DFT results

rev-vdW-DF2 run on reaction Rh(EtCp)(cod)* → Rh(cyclo[CH2CH2CHCHCH2CHCHCH])(EtCp)* + H* on Rh(211), cod: 1,5-cyclooctadiene finished: magnitude of the transition state's imaginary frequency (rigid slab) = 921 cm-1, net Bader charge on the adsorbate in the transition state = -0.20 e, zero-point correction to the forward barrier = -0.15 eV